First-principles data

| Formula | Space group | Case | Theory | Remark | Result |
|---|---|---|---|---|---|
| tetragonal Y-Cu-Au compound Y3Cu2Au | P4/mmm, #123 | - | PET-MAD-S 1.6 (machine-learned potential) | - | elastic stiffness c44 31.95 GPa; ν (Hill average) 0.310; polycrystalline longitudinal sound velocity 3.933 km/s; polycrystalline shear wave velocity 2.065 km/s; θD from elastic constants 246.9 K |
| β-MoB2 | R-3m, #166 | - | r²SCAN+SOC | - | electronic DOS in a window of about ±0.4 eV centered on the Fermi energy 0.283 states/eV per atom |
| hexagonal Er-Ni-Al compound ErNiAl(10-10) surface | P-62m, #189 | 6.0 Å slab | SevenNet-l3i5 (machine-learned potential) | - | surface energy 1.15 J/m2 |
| orthorhombic Cs2As3 (cesium arsenide) | Fmmm, #69 | neutral F at an interstitial site (F(i)), 30-atom supercell | HSE06 | - | calculated largest gap near EF 0.994 eV; calculated occupied-unoccupied gap 0.000 eV |
| La2Pd4InAl | P-3m1 | (10-10) surface, 11.7 Å film | WC | doubtful | electronic DOS in a window of about ±0.2 eV centered on the Fermi energy 0.564 states/eV per atom |
| MgY2Cu2 | P4/mbm | neutral Mg vacancy, 30-atom cell, from the pure elements | PET-OMat-S (machine-learned potential) | - | E_f 1.29 eV |
| cubic Y4ZnSe3 (yttrium zinc selenide) | Pm-3m, #221 | neutral Se self-interstitial (Se(i)), 32-atom supercell | r2SCAN | - | displacement d_max of the most displaced host atom 2.324 Å |
| orthorhombic ZnMgSiO4 | Imma, #74 | - | rigid-ion Morse (force field) | - | θD from elastic constants 637.6 K |
| L12 Ir3Ti(111) surface | Pm-3m, #221 | 6.6 Å slab | optB88-vdW | - | electronic DOS in a window of about ±0.2 eV centered on the Fermi energy 1.155 states/eV per atom |
| rhombohedral HgCd4S2Se3(11-20) surface | R3m, #160 | 8.5 Å slab | BLYP | doubtful: it includes the strain energy of another functional's geometry | surface energy 0.21 J/m2 |
| tetragonal KHI2 | I4/mcm, #140 | - | evGW@r²SCAN | - | calculated band gap Eg 6.54 eV |
| YPdGa2Al4 | P4/mmm | - | r2SCAN | - | a-axis lattice constant 4.174 Å; lattice constant c 8.294 Å |
| hexagonal Au-In compound Au2In3(0001) surface | P6_3/mmc, #194 | 19.9 Å slab | vdW-DF | - | work function φ 3.66 eV |
| BaZrAs2O8 | C2/m | - | r²SCAN50 | - | calculated band gap Eg 9.43 eV |
| rhombohedral Cd3ZnS4 (cadmium zinc sulfide) | R3m, #160 | neutral Cd vacancy (V(Cd)) (site 1 of 3), 32-atom supercell | LDA | - | calculated largest gap near EF 0.914 eV; calculated occupied-unoccupied gap 0.000 eV |
| Ga3AlSe4 | P63mc | neutral Ga vacancy (site 2 of 3), 48-atom cell, from the pure elements | r²SCAN+D3(BJ)-ATM | - | E_f 3.07 eV |
| InAl3BAs5 | R3m | (11-20) surface, 7.9 Å film | HSE06 | - | calculated Eg^dir 1.763 eV |
| orthorhombic Ag2GeS3(100) surface | Imm2, #44 | 3.8 Å slab | r2SCAN | - | conduction band minimum below the vacuum level 3.60 eV |
| orthorhombic KLiCu2Cl4 (potassium lithium copper chloride) | I222, #23 | (001) slab, 4.0 Å slab | HSE06 | - | calculated Eg^dir 4.348 eV |
| Ti5Si3 | P63/mcm | Sb substituting for Si, 1 in 18 | r2SCAN | - | a-axis lattice constant 7.475 Å; lattice constant c 5.129 Å; ⟨dNN⟩ (dopant site, 11-fold coordination) 2.807 Å; volume change per atom 1.250 % |
| monoclinic Pt-Ni-Zn compound PtNiZn3(001) surface | C2/c, #15 | 6.4 Å slab | HSE12s+SOC | - | calculated band gap Eg 0.00 eV |
| cubic CoPSe | P2_13, #198 | neutral Co antisite on the P site (Co(P)), 48-atom supercell | r2SCAN | - | average outward breathing displacement of the defect's nearest neighbours 0.014 Å; displacement d_max of the most displaced host atom 0.117 Å |
| tetragonal Mg-Au-In compound Mg12AuIn3 | P4/mmm, #123 | neutral Mg vacancy (V(Mg)) (site 5 of 5), 32-atom supercell | optB88-vdW | doubtful | electronic DOS in a window of about ±0.4 eV centered on the Fermi energy 0.445 states/eV per atom |
| Na3AlAs2 | Ibam | Se substituting for As, 1 in 16 | PBEsol | - | substitutional energy -0.40 eV |
| Al4PAs3 | Pmn21 | neutral P-on-Al antisite (site 2 of 4), 32-atom cell, from the pure elements | LDA | doubtful: it includes the strain energy of another functional's geometry | E_f 2.64 eV |
| tetragonal Ta-W compound Ta3W4(101) surface | I4/mmm, #139 | 9.5 Å slab | HSE12 | - | work function φ 4.06 eV |
| tetragonal V-W-Cr compound V5W4Cr(101) surface | P4/mmm, #123 | 11.8 Å slab | r2SCAN | - | electronic DOS in a window of about ±0.2 eV centered on the Fermi energy 0.854 states/eV per atom |
| B11 AgTi | P4/nmm, tetragonal | K on the Ti site, 1 out of 16 | r2SCAN | - | substitutional energy 4.70 eV |
| tetragonal TaRu3Si2 (tantalum ruthenium silicide) | P4/mmm, #123 | (110) slab, 8.2 Å slab | HSE06 | doubtful: it includes the strain energy of another functional's geometry | surface energy 2.36 J/m2 |
| monoclinic Ga2In4PAs5 | Pm, #6 | - | MN15 | - | calculated largest gap near EF 1.822 eV; calculated occupied-unoccupied gap 1.822 eV |
| MgYAu2 | P63/mmc | Cd substituting for Mg, 1 in 8 | r2SCAN | - | a-axis lattice constant 4.647 Å; lattice constant c 9.021 Å; ⟨dNN⟩ (dopant site, 6-fold coordination) 2.847 Å; volume change per atom 0.269 % |
| cubic Hf-Au-Al compound Hf3Au2Al | Fd-3m, #227 | Au-site Cu (Cu(Au)), 1 out of 8 | mBEEF | doubtful: it includes the strain energy of another functional's geometry | substitutional energy 0.75 eV |